Calculations on a P atom (in Cl2P; bonded to 2 Cl, and to Si of the surface) of reacted PCl3 (split into Cl2P (on Si) and Cl (on Si)) on silicon (100) surface (2×1) whose dimers each carry one hydrogen atom and one OH group, with all the groups on the same side of the row (0.85 nm⁻² coverage) with HSE06 ΔSCF on r2SCAN+rVV10 geometries (remark: its lab check passed, but had no case like this; the surface is metastable, as it has a lower form; other products may be lower; less sure, as electrons probably drifted into a level that the hole pulls down) yield an EB(P 2p3/2) (adsorbate-free surface E_vac = 0, calibrated to one experimental line) of 136.17 eV.
With HSE06 ΔSCF, we obtain for an added P atom (bonded to 1 Si at 2.33 Å and 2 Ge at 2.35 Å; 0.5 Å into the Si0.75Ge0.25 from the Si0.75Ge0.25/SiO2 interface at the channel's lower face) at a Si dangling bond (backed by two Ge and one Si) with P in place of the Si (charge 0; 0.5 Å into the Si0.75Ge0.25 from the Si0.75Ge0.25/SiO2 interface at the channel's lower face) in a stack of HfO₂/SiO₂ on strained Si₀.₇₅Ge₀.₂₅(001) lattice-matched in plane to Si (remark: atoms' shifts narrowly missed their lab check; one small model of the interface; the alloy is an ordered stand-in) a P 2p3/2 line position on the binding-energy scale (Si₀.₇₅Ge₀.₂₅ VBM at zero, calibrated to one measured line) of 128.43 eV.